Computed values

| Crystal | Case | Functional | Remark | E_ads (negative for stable adsorption) [eV] |
|---|---|---|---|---|
| MgCp2 adsorbed on Si(100)-(2×1), with one NH2 and one H on each dimer, and every NH2 on the same side of the row | coverage 0.85 per nm², intact | r2SCAN+rVV10 | not checked against measurements; partly dissociated, with a bond stretched by over 18% | -0.91 |